DFT results

Lu4Ti3O12 (R-3), -3% biaxial strain in the (0001) plane
functional: DFT-PBEsol
remark: doubtful
hole conductivity effective mass (directional harmonic mean): 1.699 m_0

GaAlAsSb (P3m1)
functional: PBE+D3(BJ)
remark: doubtful: the gap is so narrow that the bands may be inverted
hole conductivity effective mass (directional harmonic mean): 0.132 m_0